First-principles data

We ran DFT (PBEsol) on AgSbS (1 0 0) in Pnma (6.2 Å thin film) and found that its specific surface energy is 0.28 J/m^2.
We ran MACE-MPA-0+D3(BJ) (machine-learned potential) on MgCd2HgTe4 (11-20) in P3m1 (9.2 Å thin film) and found that its specific surface energy is 0.31 J/m^2.
We ran PET-OMat-S (machine-learned potential) on Nb5WMn4 (1 0 1) in P4/mmm (12.0 Å thin film) and found that its specific surface energy is 2.79 J/m^2.
When Ta2InSe2S2 (1 0 0) in Imm2 (8.5 Å thin film) is calculated with HSE06 hybrid DFT (remark: doubtful: it includes the strain energy of another functional's geometry), the specific surface energy is 0.94 J/m^2.
When the (110) surface of Y2SiS in I41/amd (9.9 Å film) is calculated with r2SCAN+SOC, the specific surface energy is 1.47 J/m^2.
We ran DFT (PBEsol) on TiRu3P2 (0 1 0) in Pmc2_1 (20.4 Å thin film) and found that its specific surface energy is 2.53 J/m^2.
When V3W3Cr2 (0 1 0) in Immm (10.7 Å thin film) is calculated with GAM (remark: doubtful: it includes the strain energy of another functional's geometry), the specific surface energy is 3.65 J/m^2.
We ran HSEsol+SOC on KHg2AlS4 (0 1 0) in I222 (11.2 Å thin film) (remark: doubtful: it includes the strain energy of another functional's geometry) and found that its specific surface energy is 0.17 J/m^2.